Computed values

Pt9ZnSn2 (space group #123), neutral Zn_Pt (site 3 of 4), supercell size: 24 atoms; DFT (PBEsol); near-Fermi-level density of states (DOS, window half-width ≈ 0.4 eV) 0.435 states/eV per atom
Rh3Ga (space group Pmmn); hybrid DFT (HSE06) (remark: doubtful: it includes the strain energy of another functional's geometry); formation energy -0.43 eV/atom
TaRu3(0001) surface (space group #194), t_film = 8.7 Å; vdW-DF-cx; calculated energy gap 0.00 eV
Ag4Al3 (space group #160), neutral Ag_Al (site 2 of 3), 28-atom supercell, Al-rich conditions; hybrid DFT (HSE06) (remark: doubtful: it includes the strain energy of another functional's geometry); E_f 0.41 eV
CsZnInP2 (space group C2/m), (010) surface, 8.3 Å film; BEEF-vdW (remark: doubtful: it includes the strain energy of another functional's geometry); surface energy 0.44 J/m²
CoMg2In2 (space group #123); PET-OMat-S (machine-learned potential) (remark: doubtful: the cell and its end members may not have kept one structure); enthalpy of mixing ΔH_mix from the Pm-3m end members CoIn4 and CoMg4 -53.82 meV atom⁻¹
ZnO (space group F-43m), As substituting for O, 1 in 16; MACE-MPA-0+D3(BJ) (machine-learned potential); substitutional energy 4.62 eV
tetragonal yttrium disilicide, Al_Si, 1/20 substitution; DFT (r2SCAN); lattice constant a 3.999 angstrom; c-axis lattice parameter 14.47 angstrom; ⟨d_NN⟩ (dopant site, 3-fold coordination) 2.391 angstrom; relative change in volume per atom 0.568 %
Zr2NbSe6 (space group #12), two-dimensional crystal, 2L; rVV10; cleavage energy 0.40 J/m²
NiAs-type magnesium telluride (space group #194), Ge_Te, with 2.78% germanium; DFT (PBEsol) (remark: doubtful: the moment doesn't fit the electron count, so bands are partly filled on this k-mesh); total spin moment per cell 1.495 μ_B; maximum atom-resolved spin moment 0.435 μ_B
PtSbAs (space group #14); SevenNet-l3i5 (machine-learned potential); formation energy -0.47 eV/atom
Mo3Ir (space group #223); HSEsol; near-Fermi-level density of states (DOS, window half-width ≈ 0.4 eV) 0.885 states/eV per atom
Mg2VBr6 (space group #12), two-dimensional crystal, 1L; r2SCAN+D3(BJ); avg. NN distance r_NN 2.652 angstrom; vertical distance between the top and bottom atoms 3.006 angstrom; lattice constant a 3.813 angstrom; b-axis length 19.76 angstrom
W2RuNi, slab model of the (100) surface, film thickness ca. 8 Å, Miller indices {110} in the underlying tetragonal lattice, Rh substitution at the outermost Ni positions; DFT (PBEsol); work function 4.83 eV
TaNb2WSe8 (space group #25), neutral W_Ta, 48-atom cell, chemical potentials of the pure elements; r2SCAN+D3(BJ); E_f 0.81 eV
LaY4As5 (space group C2/m); DFT (PBEsol); formation energy -1.57 eV/atom